First-principles data

* a 2-atom Cu cluster on bare monoclinic WO3(001), unreacted with the surface: r²SCAN+rVV10 (remark: this method missed its lab check; the two forms lie at unlike depths, so it's no preference of shape) energy of the heaped or upright form relative to the flat-lying form 2.20 eV
* zinc-blende cadmium(II) telluride, Ge atom occupying a Cd lattice site: HSE06 (remark: a further charge may be stable) max. stable charge state q 2 e, lowest thermodynamically stable charge state 0.00 e